DFT results

[HSE06] C₅H₉Cl₅MoNO₂ in P2₁, monoclinic, (100) facet, terminated by H over H, a half layer of H, 2 C, a half layer of H, OH and Cl, from the bulk band edges: ionization energy = 6.34 eV
[HSE06] Cu₃Sn(PO₄)₄ in Pm, monoclinic, (010) facet, terminated by 2 O over Cu₂P₂O₄, from the bulk band edges: ionization energy = 8.81 eV
[HSE06] NiGa2O4 in P4122, (001) surface, ending in half a plane of Ga over NiGaO4, from the bulk band edges: ionization energy = 6.91 eV
[HSE06] Zn₃SeS₂ in Cc, monoclinic, (010) facet, terminated by Zn₂SeS over Zn₂S₂, from the bulk band edges: ionization energy = 6.56 eV